W3Mo2Ru (Amm2); MACE-MPA-0 (machine-learned potential) (remark: doubtful: the cell and its end members may not have kept one structure); energy of mixing from WMo and WRu in the Amm2 structure 83.64 meV/atom
W3MoRu2 (Amm2); r²SCAN (remark: doubtful: the cell and its end members may not have kept one structure); energy of mixing from WMo and WRu in the Amm2 structure 141.9 meV/atom